1. 8H-zinc sulfide: HSE06 calculated E_g (direct) 3.44 eV; vs measured: band gap 3.83 eV (8H)
2. BaMgO2 [P3121], Na_i: the study of a defect (r²SCAN, against HSE06's band edges) ΔH_f of the defect at E_F = E_VBM + E_g/2 in its most favorable growth limit -0.14 eV, ΔE_f of the interstitial (E_F at mid-gap, μ of the pure element) -0.14 eV
3. BiSb3Te6 [Pmc21]: r²SCAN+rVV10 theoretical density 6.54 g/cm^3, energy above the lowest-energy combination of other phases 38 meV/atom, cohesive energy (E_coh) 2.72 eV atom⁻¹
4. Ga4SbP3 [I-42m]: r²SCAN+rVV10 shear modulus 51 GPa, elastic modulus 125 GPa
5. InGeSe3 [P-31m], carriers: holes: HSE06 with spin-orbit coupling where it matters, at 300 K valence-band DOS effective mass m_d* from HSE06 1.80 m0
6. Bi2Si3O9 [P63/m]: r²SCAN's harmonic phonons band-gap ZPR (fixed lattice, r2SCAN phonons) -483 meV, electron–phonon band gap shift at room temperature from r2SCAN phonons, excluding thermal expansion -633 meV
7. ThRu3Si2 (10-11) [P6/mmm]: r²SCAN+rVV10 surface energy per unit area 2.39 J/m^2
8. Zn5Te4S [Imm2]: r²SCAN+rVV10 average volume per atom 26.2 Å³/atom
9. ZrRh3Ge2 [Pmc21]: r2SCAN calculated E_gap 0.00 eV
10. YCu2Sb2 (104) [P4/nmm]: r2SCAN (remark: perhaps lowered by a distortion) surface energy per unit area 0.35 J/m^2
11. Ca2Ga2O5 [Ima2]: r²SCAN+rVV10 average volume per atom 12.0 Å³/atom
12. AgBi8Ga16S31 [P1]: HSE06 calculated E_gap 0.85 eV